Computed values

r2SCAN+D3(BJ) predicts that the hafnium platinum tin sulfide HfPtSnS₆ (Cm) has an average electron effective mass of 1.11 m0.
HSE06 predicts that the cesium aluminum hydride Cs₂AlH₅ (P4/mmm) has an average electron effective mass of 0.57 m0.
rev-vdW-DF2 predicts that TeSeO4 (C2) has an average electron effective mass of 0.47 m0.
PBEsol gives the magnesium hafnium zirconium nitride Mg₂HfZrN₄ (P2/m) (+1% biaxial strain in the (001) plane) (remark: doubtful) an average electron effective mass of 0.34 m0.